{"formula": "Sr4CaZn", "sg": "P4/mmm", "case": "(101) surface, 11.5 Å film", "xc": "WC", "work function [eV]": 2.57}
{"formula": "TiRh2Al3", "case": "film, in (110) orientation,, thickness: approx. 8 Å, indexing: ordered cell, substitution: Cu for outermost Al", "xc": "GGA-PBEsol", "work function [eV]": 4.51}
{"formula": "Ba2SrZn2Ga2", "sg": "R-3m", "case": "(11-20) surface, 4.5 Å thin film", "xc": "optB88-vdW", "remark": "doubtful", "work function [eV]": 2.76}
{"formula": "La2Co2Ge2N", "sg": "C2/m", "case": "(010) surface, 9.8 Å thin film", "xc": "r²SCAN", "work function [eV]": 3.62}
{"formula": "Ti2ZrMoC4", "sg": "R3m", "case": "(11-20) surface, 4.7 Å thin film", "xc": "GGA-PBEsol", "work function [eV]": 3.95}
{"formula": "TaH2 (tantalum dihydride)", "case": "film, in (111) orientation,, t ≈ 10 Å, outermost H atoms replaced with N", "xc": "r²SCAN", "work function [eV]": 5.08}
{"formula": "Ga (elemental gallium)", "case": "film, in (010) orientation,, thickness ≈ 12 Å", "xc": "PBEsol+D4", "work function [eV]": 4.42}
{"formula": "Pt3Cu", "case": "(110) film, about 10 Å thick ({100} on the underlying cubic axes), with Pd for the outermost Pt", "xc": "r²SCAN", "work function [eV]": 4.98}
{"formula": "MnPt2Zn8", "sg": "Immm", "case": "(010) surface, 7.0 Å thin film", "xc": "r²SCAN+rVV10", "remark": "not the ground state", "work function [eV]": 4.43}
{"formula": "NbMoSe4", "sg": "C2/m", "case": "sheet, 3 layers", "xc": "rVV10", "work function [eV]": 5.64}
{"formula": "Y3Ni2Si2", "sg": "Immm", "case": "(010) surface, 4.1 Å thin film", "xc": "GGA-PBEsol", "work function [eV]": 3.36}
{"formula": "Au2Zn3", "sg": "P-3m1", "case": "(0001) surface, 10.6 Å film", "xc": "GGA-PBEsol", "remark": "doubtful", "work function [eV]": 4.42}
{"formula": "Ti4Pd4Au3", "sg": "I4/mmm", "case": "(101) surface, 9.9 Å thin film", "xc": "LDA", "work function [eV]": 3.82}
{"formula": "Sc2Cu2Sn", "sg": "Cmmm", "case": "(110) surface, 7.9 Å thin film", "xc": "HISS", "work function [eV]": 3.26}
{"formula": "IrBi2", "sg": "C2/m", "case": "(001) surface, 5.8 Å thin film", "xc": "MGGAC", "remark": "doubtful: the cells may differ in a second way, such as a distortion that only some of them made, so their differences needn't come from the stated change", "work function [eV]": 4.32}
{"formula": "Au4AgSn", "sg": "C2/m", "case": "(100) surface, 9.6 Å thin film", "xc": "r²SCAN+SOC", "work function [eV]": 4.85}